* rearranged NH<sub>2</sub>- and NH-terminated amorphous Si<sub>3</sub>N<sub>4</sub> surface at an adsorbed HF coverage of 5.2 nm⁻², cell area 1.16 nm²: r2SCAN+rVV10 (remark: a rebuilt layer, which a real surface needn't reach; from a provisional projection; one patch of a glass that a learned potential made) mean ICOHP of the intact N–Si back bonds before modification, for surface N bonded to 1 H of the added atoms -7.94 eV, average N-Si back-bond ICOHP after surface modification (unbroken bonds, surface N with 1 added H) -8.48 eV
* a rearranged form of bare C54-TiSi2(001), after adsorbing 7.7 H per nm², 1.57 nm² cell: r2SCAN+rVV10 (remark: a rebuilt layer, which a real surface needn't reach; from a provisional projection) mean ICOHP of the intact Ti–Si back bonds before modification, for surface Ti bonded to 1 H of the added atoms -1.95 eV, average Ti-Si back-bond ICOHP after surface modification (unbroken bonds, surface Ti with 1 added H) -1.63 eV
* initially bare α-quartz SiO2(0001), closed by siloxane bridges, after adsorbing 4.9 HF per nm², 1.44 nm² cell: r2SCAN+rVV10 (remark: a rebuilt layer, which a real surface needn't reach; from a provisional projection) mean ICOHP of the intact O–Si back bonds before modification, for surface O bonded to 1 H of the added atoms -9.03 eV, average O-Si back-bond ICOHP after surface modification (unbroken bonds, surface O with 1 added H) -9.14 eV
* initially bare Si(100), with buckled dimers (p(2×2)), after adsorbing 0.8 HF per nm², 1.18 nm² cell: r2SCAN+rVV10 (remark: from a provisional projection) average back-bond ICOHP to Si before surface modification (bonds that stay intact, surface Si that receives 1 added F) -5.43 eV, ⟨ICOHP⟩ of intact Si–Si backbonds, after modification, surface Si with 1 added F -5.47 eV
* 4H-SiC(0001), with one H on each top Si atom, after adsorbing 4.1 HF per nm², cell area 0.98 nm²: r2SCAN+rVV10 (remark: a rebuilt layer, which a real surface needn't reach; from a provisional projection; on the hexagonally stacked one of this polytype's two terraces) mean ICOHP of the intact C–Si back bonds before modification, for surface C bonded to 1 H of the added atoms -7.08 eV, average C-Si back-bond ICOHP after surface modification (unbroken bonds, surface C with 1 added H) -7.24 eV
* initially bare Si0.5Ge0.5(100), with buckled dimers (p(2×2)), after adsorbing 6.5 HF per nm², cell area 1.23 nm²: r2SCAN+rVV10 (remark: a rebuilt layer, which a real surface needn't reach; from a provisional projection; one random arrangement of the alloy) mean Si–Si back-bond ICOHP before modification (intact bonds, lifted surface Si bonded to 3 added F) -5.91 eV, average back-bond ICOHP after modification (intact bonds to Si only, lifted surface Si coordinated to 3 added F) -6.32 eV
* originally adsorbate-free NiSi(010) (space group setting Pnma, shortest cell edge b) after an uptake of 10.6 I atoms/nm², cell area 1.13 nm²: r2SCAN+rVV10 (remark: a rebuilt layer, which a real surface needn't reach; from a provisional projection; the starting surface has a lower form) mean ICOHP of the intact Ni–Si back bonds before modification, for surface Ni bonded to 1 I of the added atoms -2.10 eV, average Ni-Si back-bond ICOHP after surface modification (unbroken bonds, surface Ni with 1 added I) -2.32 eV